First-principles data

Na2Ti2O4(OH)2·H2O (space group P2)
functional: the Bethe-Salpeter equation (on r2SCAN's bands)
binding energy of the lowest singlet exciton by the Bethe-Salpeter equation: 1.060 eV
height of the first bright exciton above the lowest singlet: 343 meV
separation of the lowest singlet from the first that isn't dark: 23 meV
total oscillator strength of the first bright exciton: 0.19 per nm³
best-polarised oscillator strength of the first bright exciton: 0.6 per nm³
height of the lowest singlet exciton above the lowest triplet: 60.6 meV

clinopyroxene ZnSiO3 (space group C2/c)
functional: the Bethe-Salpeter equation (on r2SCAN's bands)
binding energy of the lowest singlet exciton by the Bethe-Salpeter equation: 0.629 eV
height of the first bright exciton above the lowest singlet: 357 meV
separation of the lowest singlet from the first that isn't dark: 175 meV

Ba2OS (space group P4/nmm)
functional: the Bethe-Salpeter equation (on r2SCAN's bands)
binding energy of the lowest singlet exciton by the Bethe-Salpeter equation: 0.355 eV
height of the first bright exciton above the lowest singlet: 130 meV
total oscillator strength of the first bright exciton: 0.68 per nm³
height of the lowest singlet exciton above the lowest triplet: 13.0 meV

SrSn3F8 (space group P4mm)
functional: the Bethe-Salpeter equation (on r2SCAN's bands)
binding energy of the lowest singlet exciton by the Bethe-Salpeter equation: 0.608 eV
height of the first bright exciton above the lowest singlet: 0.000 meV
separation of the lowest singlet from the first that isn't dark: 0.000 meV
total oscillator strength of the first bright exciton: 2.62 per nm³
best-polarised oscillator strength of the first bright exciton: 3.9 per nm³
height of the lowest singlet exciton above the lowest triplet: 330.1 meV

K2VO2F3 (space group Pnma)
functional: the Bethe-Salpeter equation (on r2SCAN's bands)
binding energy of the lowest singlet exciton by the Bethe-Salpeter equation: 3.603 eV
separation of the lowest singlet from the first that isn't dark: 802 meV
height of the lowest singlet exciton above the lowest triplet: 171.5 meV

SBrCl3 (space group Pc)
functional: the Bethe-Salpeter equation (on r2SCAN's bands)
binding energy of the lowest singlet exciton by the Bethe-Salpeter equation: 0.991 eV
height of the first bright exciton above the lowest singlet: 0.000 meV
total oscillator strength of the first bright exciton: 0.11 per nm³
best-polarised oscillator strength of the first bright exciton: 0.3 per nm³
height of the lowest singlet exciton above the lowest triplet: 702.3 meV

Rb3TaS4 (space group Pnma)
functional: the Bethe-Salpeter equation (on r2SCAN's bands)
binding energy of the lowest singlet exciton by the Bethe-Salpeter equation: 1.400 eV
height of the first bright exciton above the lowest singlet: 280 meV
separation of the lowest singlet from the first that isn't dark: 280 meV
total oscillator strength of the first bright exciton: 0.34 per nm³
best-polarised oscillator strength of the first bright exciton: 1.0 per nm³
height of the lowest singlet exciton above the lowest triplet: 252.4 meV

rock-salt RbH (space group Fm-3m)
functional: the Bethe-Salpeter equation (on r2SCAN's bands)
binding energy of the lowest singlet exciton by the Bethe-Salpeter equation: 0.837 eV
height of the first bright exciton above the lowest singlet: 0.000 meV
separation of the lowest singlet from the first that isn't dark: 0.000 meV
total oscillator strength of the first bright exciton: 6.73 per nm³
best-polarised oscillator strength of the first bright exciton: 6.7 per nm³

BeSn(BO3)F (space group P3)
functional: the Bethe-Salpeter equation (on r2SCAN's bands)
binding energy of the lowest singlet exciton by the Bethe-Salpeter equation: 0.906 eV
height of the first bright exciton above the lowest singlet: 0.000 meV
separation of the lowest singlet from the first that isn't dark: 0.000 meV
total oscillator strength of the first bright exciton: 5.97 per nm³
best-polarised oscillator strength of the first bright exciton: 9.0 per nm³
height of the lowest singlet exciton above the lowest triplet: 968.8 meV

BN (space group R-3m)
functional: the Bethe-Salpeter equation (on r2SCAN's bands)
binding energy of the lowest singlet exciton by the Bethe-Salpeter equation: 0.681 eV
height of the first bright exciton above the lowest singlet: 31 meV
total oscillator strength of the first bright exciton: 15.46 per nm³
height of the lowest singlet exciton above the lowest triplet: 73.5 meV
observed: BN (hBN, P63/mmc): exciton binding energy = 149 meV (single crystal, optical absorption and cathodoluminescence)

BaPb2Cl6 (space group P-62m)
functional: the Bethe-Salpeter equation (on r2SCAN's bands)
binding energy of the lowest singlet exciton by the Bethe-Salpeter equation: 0.362 eV
height of the first bright exciton above the lowest singlet: 0.000 meV
total oscillator strength of the first bright exciton: 2.54 per nm³
best-polarised oscillator strength of the first bright exciton: 7.6 per nm³
height of the lowest singlet exciton above the lowest triplet: 193.9 meV

soda niter (NaNO3)
functional: the Bethe-Salpeter equation (on r2SCAN's bands)
binding energy of the lowest singlet exciton by the Bethe-Salpeter equation: 4.570 eV
height of the first bright exciton above the lowest singlet: 3122 meV
height of the lowest singlet exciton above the lowest triplet: 429.9 meV

CsAsSe2 (space group C2/m)
functional: the Bethe-Salpeter equation (on r2SCAN's bands)
binding energy of the lowest singlet exciton by the Bethe-Salpeter equation: 1.599 eV
height of the first bright exciton above the lowest singlet: 763 meV
total oscillator strength of the first bright exciton: 0.47 per nm³
best-polarised oscillator strength of the first bright exciton: 1.4 per nm³
height of the lowest singlet exciton above the lowest triplet: 441.7 meV

Li2(NO2)(NO3) (space group C2)
functional: the Bethe-Salpeter equation (on r2SCAN's bands)
binding energy of the lowest singlet exciton by the Bethe-Salpeter equation: 3.863 eV
height of the first bright exciton above the lowest singlet: 2276 meV
total oscillator strength of the first bright exciton: 0.12 per nm³
best-polarised oscillator strength of the first bright exciton: 0.4 per nm³
splitting between the lowest singlet and triplet excitons: 1124.0 meV

K5BN2Cl2 (space group Immm)
functional: the Bethe-Salpeter equation (on r2SCAN's bands)
binding energy of the lowest singlet exciton by the Bethe-Salpeter equation: 0.900 eV
separation of the lowest singlet from the first that isn't dark: 218 meV
height of the lowest singlet exciton above the lowest triplet: 38.1 meV

LiBeB4N5 (space group Cmcm)
functional: the Bethe-Salpeter equation (on r2SCAN's bands)
binding energy of the lowest singlet exciton by the Bethe-Salpeter equation: 0.863 eV
height of the first bright exciton above the lowest singlet: 75 meV
separation of the lowest singlet from the first that isn't dark: 75 meV
total oscillator strength of the first bright exciton: 8.20 per nm³
best-polarised oscillator strength of the first bright exciton: 24.6 per nm³
height of the lowest singlet exciton above the lowest triplet: 134.3 meV

alpha-ZrNBr
functional: the Bethe-Salpeter equation (on r2SCAN's bands)
binding energy of the lowest singlet exciton by the Bethe-Salpeter equation: 0.311 eV
height of the first bright exciton above the lowest singlet: 0.000 meV
total oscillator strength of the first bright exciton: 0.53 per nm³
best-polarised oscillator strength of the first bright exciton: 1.6 per nm³
height of the lowest singlet exciton above the lowest triplet: 19.4 meV

K2Be2O3 (space group R-3m), gap: G0W0
functional: the Bethe-Salpeter equation (on r2SCAN's bands)
binding energy of the lowest singlet exciton by the Bethe-Salpeter equation: 0.813 eV
separation of the lowest singlet from the first that isn't dark: 813 meV
height of the lowest singlet exciton above the lowest triplet: 57.6 meV

K2SnO2 (space group P2_12_12_1)
functional: the Bethe-Salpeter equation (on r2SCAN's bands)
binding energy of the lowest singlet exciton by the Bethe-Salpeter equation: 0.672 eV
height of the first bright exciton above the lowest singlet: 0.000 meV
total oscillator strength of the first bright exciton: 1.48 per nm³
best-polarised oscillator strength of the first bright exciton: 4.4 per nm³
height of the lowest singlet exciton above the lowest triplet: 554.6 meV

Sb2O3 (space group Ama2)
functional: the Bethe-Salpeter equation (on r2SCAN's bands)
binding energy of the lowest singlet exciton by the Bethe-Salpeter equation: 0.606 eV
height of the first bright exciton above the lowest singlet: 0.000 meV
height of the lowest singlet exciton above the lowest triplet: 626.2 meV

K3VS4 (space group I-43m), gap: G0W0
functional: the Bethe-Salpeter equation (on r2SCAN's bands)
binding energy of the lowest singlet exciton by the Bethe-Salpeter equation: 1.067 eV
separation of the first bright exciton from the lowest singlet: 186 meV
total oscillator strength of the first bright exciton: 0.88 per nm³
best-polarised oscillator strength of the first bright exciton: 0.9 per nm³
height of the lowest singlet exciton above the lowest triplet: 230.4 meV

Li2GaAlO4 (space group P2_1)
functional: the Bethe-Salpeter equation (on r2SCAN's bands)
binding energy of the lowest singlet exciton by the Bethe-Salpeter equation: 0.732 eV
height of the first bright exciton above the lowest singlet: 0.000 meV
separation of the lowest singlet from the first that isn't dark: 0.000 meV
total oscillator strength of the first bright exciton: 2.28 per nm³
best-polarised oscillator strength of the first bright exciton: 6.8 per nm³
height of the lowest singlet exciton above the lowest triplet: 224.1 meV

AlO(OH) (space group R3m), gap: G0W0
functional: the Bethe-Salpeter equation (on r2SCAN's bands)
binding energy of the lowest singlet exciton by the Bethe-Salpeter equation: 0.693 eV
height of the first bright exciton above the lowest singlet: 0.000 meV
total oscillator strength of the first bright exciton: 2.85 per nm³
height of the lowest singlet exciton above the lowest triplet: 132.7 meV

Li2VO2N (space group C2/m)
functional: the Bethe-Salpeter equation (on r2SCAN's bands)
binding energy of the lowest singlet exciton by the Bethe-Salpeter equation: 0.900 eV
height of the first bright exciton above the lowest singlet: 85 meV
total oscillator strength of the first bright exciton: 3.42 per nm³
height of the lowest singlet exciton above the lowest triplet: 78.1 meV

NaCl-type BaSe
functional: the Bethe-Salpeter equation (on r2SCAN's bands)
binding energy of the lowest singlet exciton by the Bethe-Salpeter equation: 0.249 eV
height of the first bright exciton above the lowest singlet: 15 meV
separation of the lowest singlet from the first that isn't dark: 15 meV
total oscillator strength of the first bright exciton: 1.92 per nm³
best-polarised oscillator strength of the first bright exciton: 1.9 per nm³
height of the lowest singlet exciton above the lowest triplet: 38.7 meV

RbAsF6 (space group R-3), gap: G0W0
functional: the Bethe-Salpeter equation (on r2SCAN's bands)
binding energy of the lowest singlet exciton by the Bethe-Salpeter equation: 3.546 eV
height of the first bright exciton above the lowest singlet: 1082 meV
separation of the lowest singlet from the first that isn't dark: 817 meV
total oscillator strength of the first bright exciton: 2.00 per nm³
best-polarised oscillator strength of the first bright exciton: 3.0 per nm³
height of the lowest singlet exciton above the lowest triplet: 426.6 meV

K3SnS3 (space group R-3)
functional: the Bethe-Salpeter equation (on r2SCAN's bands)
binding energy of the lowest singlet exciton by the Bethe-Salpeter equation: 0.780 eV
height of the first bright exciton above the lowest singlet: 0.000 meV
total oscillator strength of the first bright exciton: 1.29 per nm³
best-polarised oscillator strength of the first bright exciton: 3.9 per nm³
height of the lowest singlet exciton above the lowest triplet: 521.5 meV

Ba2OIF (space group Cmme)
functional: the Bethe-Salpeter equation (on r2SCAN's bands)
binding energy of the lowest singlet exciton by the Bethe-Salpeter equation: 0.601 eV

K2ZrGeSe4 (space group I-42m)
functional: the Bethe-Salpeter equation (on r2SCAN's bands)
binding energy of the lowest singlet exciton by the Bethe-Salpeter equation: 0.507 eV
height of the first bright exciton above the lowest singlet: 93 meV
separation of the lowest singlet from the first that isn't dark: 93 meV
height of the lowest singlet exciton above the lowest triplet: 188.9 meV

α-NaOH (space group Cmcm)
functional: the Bethe-Salpeter equation (on r2SCAN's bands)
binding energy of the lowest singlet exciton by the Bethe-Salpeter equation: 1.327 eV
height of the first bright exciton above the lowest singlet: 0.000 meV
separation of the lowest singlet from the first that isn't dark: 0.000 meV
total oscillator strength of the first bright exciton: 1.85 per nm³
best-polarised oscillator strength of the first bright exciton: 5.6 per nm³
height of the lowest singlet exciton above the lowest triplet: 243.9 meV

Ga2Al(AsO4)3 (space group C2), gap: G0W0
functional: the Bethe-Salpeter equation (on r2SCAN's bands)
binding energy of the lowest singlet exciton by the Bethe-Salpeter equation: 1.442 eV
total oscillator strength of the first bright exciton: 2.01 per nm³
best-polarised oscillator strength of the first bright exciton: 6.0 per nm³
height of the lowest singlet exciton above the lowest triplet: 406.1 meV

Rb2TlBiF6 (space group Fm-3m)
functional: the Bethe-Salpeter equation (on r2SCAN's bands)
binding energy of the lowest singlet exciton by the Bethe-Salpeter equation: 0.578 eV
height of the first bright exciton above the lowest singlet: 0.000 meV
total oscillator strength of the first bright exciton: 4.33 per nm³
best-polarised oscillator strength of the first bright exciton: 4.3 per nm³
height of the lowest singlet exciton above the lowest triplet: 392.9 meV